## ruthenium monosilicide (space group #221), vacancy-assisted indium migration, on Si's site, paired with a vacancy of Si
optB86b-vdW on r²SCAN geometries results
remark: the same calculation in r2SCAN missed its lab check
activation energy for diffusion with a frozen-in vacancy concentration: 1.98 eV

## tantalum carbide (space group #225), vacancy-assisted iron migration, on C's site, paired with a vacancy of C
PBEsol on r²SCAN geometries results
remark: the same calculation in r2SCAN missed its lab check
activation energy for diffusion with a frozen-in vacancy concentration: 2.29 eV

## platinum dialuminide (space group #225), vacancy-assisted nickel migration, on Al's site, paired with a vacancy of Al
RPBE on r²SCAN geometries results
remark: the same calculation in r2SCAN missed its lab check
activation energy for diffusion with a frozen-in vacancy concentration: 0.77 eV

## titanium silicon carbide (space group #194), vacancy-assisted bismuth migration, on Si's site, paired with a vacancy of Si
RPBE on r²SCAN geometries results
remark: the same calculation in r2SCAN missed its lab check
activation energy for diffusion with a frozen-in vacancy concentration: 0.62 eV

## nickel monoaluminide (space group #221), vacancy-assisted niobium migration, on Ni's site, paired with a vacancy of Ni
PBEsol on r²SCAN geometries results
remark: the same calculation in r2SCAN missed its lab check; an upper bound
activation energy for diffusion with a frozen-in vacancy concentration: 2.51 eV

## diniobium nitride (space group #162), vacancy-assisted platinum migration, on Nb's site, paired with a vacancy of Nb
PBEsol on r²SCAN geometries results
remark: the same calculation in r2SCAN missed its lab check
activation energy for diffusion with a frozen-in vacancy concentration: 2.79 eV

## Ru2Al3 (space group I4/mmm), Cu migration by the vacancy mechanism, on Al's site, paired with a vacancy of Al
optB86b-vdW on r²SCAN geometries results
remark: the same calculation in r2SCAN missed its lab check; an upper bound
activation energy for diffusion with a frozen-in vacancy concentration: 0.79 eV

## OsAl (space group Pm-3m), Cu migration by the vacancy mechanism, on Al's site, paired with a vacancy of Al
optB86b-vdW on r²SCAN geometries results
remark: the same calculation in r2SCAN missed its lab check; an upper bound; a lower path may be missing
activation energy for diffusion with a frozen-in vacancy concentration: 2.90 eV

## tungsten carbide (space group #187), vacancy-assisted cadmium migration, on W's site, paired with a vacancy of W
r2SCAN results
remark: this method missed its lab check
activation energy for diffusion with a frozen-in vacancy concentration: 3.30 eV

## hafnium carbide (space group #225), vacancy-assisted titanium migration, on Hf's site, paired with a vacancy of Hf
PBEsol on r²SCAN geometries results
remark: the same calculation in r2SCAN missed its lab check; a lower path may be missing
activation energy for diffusion with a frozen-in vacancy concentration: 5.14 eV

## iridium oxide (space group #136), vacancy-assisted rhodium migration, on Ir's site, paired with a vacancy of Ir
r2SCAN results
remark: this method missed its lab check
activation energy for diffusion with a frozen-in vacancy concentration: 4.58 eV

## molybdenum mononitride (space group #62), vacancy-assisted potassium migration, on Mo's site, paired with a vacancy of Mo, axes b < c < a
PBEsol on r²SCAN geometries results
remark: the same calculation in r2SCAN missed its lab check; the perfect host can distort, which makes this less sure; a structure wasn't relaxed in its final electronic state
activation energy for diffusion with a frozen-in vacancy concentration: 2.52 eV

## RuTi (space group #221), vacancy-assisted potassium migration, on Ru's site, paired with a vacancy of Ru
optB86b-vdW on r²SCAN geometries results
remark: the same calculation in r2SCAN missed its lab check
activation energy for diffusion with a frozen-in vacancy concentration: 3.43 eV

## titanium disilicide (space group #63), vacancy-assisted molybdenum migration, on Ti's site, paired with a vacancy of Ti, axes a < c < b
RPBE on r²SCAN geometries results
remark: the same calculation in r2SCAN missed its lab check
activation energy for diffusion with a frozen-in vacancy concentration: 4.67 eV

## RhAl (space group Pm-3m), Cd migration by the vacancy mechanism, on Al's site, paired with a vacancy of Al
RPBE on r²SCAN geometries results
remark: the same calculation in r2SCAN missed its lab check
activation energy for diffusion with a frozen-in vacancy concentration: 1.96 eV

## vanadium nitride (space group #187), vacancy-assisted platinum migration, on V's site, paired with a vacancy of V
optB86b-vdW on r²SCAN geometries results
remark: the same calculation in r2SCAN missed its lab check; a structure wasn't relaxed in its final electronic state
activation energy for diffusion with a frozen-in vacancy concentration: 2.13 eV

## N3Nb4 (space group #139), vacancy-assisted scandium migration, on Nb's site, paired with a vacancy of Nb
r2SCAN results
remark: this method missed its lab check
activation energy for diffusion with a frozen-in vacancy concentration: 3.68 eV

## ZrB2 (space group P6/mmm), Fe migration by the vacancy mechanism, on Zr's site, paired with a vacancy of Zr
r2SCAN results
remark: this method missed its lab check; may not be converged with the cell's size
activation energy for diffusion with a frozen-in vacancy concentration: 4.69 eV

## zirconium disilicide (space group #63), vacancy-assisted iridium migration, on Zr's site, paired with a vacancy of Zr, axes c < a < b
RPBE on r²SCAN geometries results
remark: the same calculation in r2SCAN missed its lab check; an upper bound
activation energy for diffusion with a frozen-in vacancy concentration: 3.38 eV

## titanium monosilicide (space group #62), vacancy-assisted cobalt migration, on Si's site, paired with a vacancy of Si, axes b < c < a
RPBE on r²SCAN geometries results
remark: the same calculation in r2SCAN missed its lab check
activation energy for diffusion with a frozen-in vacancy concentration: 2.37 eV

## iridium monosilicide (space group #62), vacancy-assisted antimony migration, on Si's site, paired with a vacancy of Si, axes b < a < c
r2SCAN results
remark: this method missed its lab check; an upper bound
activation energy for diffusion with a frozen-in vacancy concentration: 1.05 eV

## AlIr (space group #221), vacancy-assisted cobalt migration, on Al's site, paired with a vacancy of Al
PBEsol on r²SCAN geometries results
remark: the same calculation in r2SCAN missed its lab check
activation energy for diffusion with a frozen-in vacancy concentration: 3.04 eV

## divanadium nitride (space group #162), vacancy-assisted sodium migration, on V's site, paired with a vacancy of V
PBEsol on r²SCAN geometries results
remark: the same calculation in r2SCAN missed its lab check
activation energy for diffusion with a frozen-in vacancy concentration: 2.42 eV

## AlCTa2 (space group #194), vacancy-assisted sodium migration, on Al's site, paired with a vacancy of Al
r2SCAN results
remark: this method missed its lab check
activation energy for diffusion with a frozen-in vacancy concentration: 1.01 eV